Calculated properties

formula, space group, system, theory, calculated widest band gap in the vicinity of the Fermi level [eV], calculated HOMO-LUMO energy gap ΔE_HL [eV]
Ba2SrCaTe4, P2/m, "Br substituting for Te (next to 3 Ba, 2 Ca and 1 Sr), 1 in 16", HSE, 2.250, 0.000